PBEsol ΔSCF on r2SCAN+rVV10 geometries gives a Hf atom (in Cl3Hf; bonded to 3 Cl, and to 3 O of the surface) of the adsorbed product of the step O-H* + HfCl4 → O-HfCl3* + HCl on hydroxyl-covered monoclinic HfO2(001) with a bridging OH density of 7.6 × 10¹⁴ cm⁻² (areal coverage of 0.95 per square nanometer) (remark: its lab check passed, but had no case like this; its calibration, in a metal, may not carry over; the product may have lower forms; less sure for a transition metal in a compound) an EB(Hf 4f7/2) (adsorbate-free surface E_vac = 0, calibrated to one experimental line) of 21.50 eV.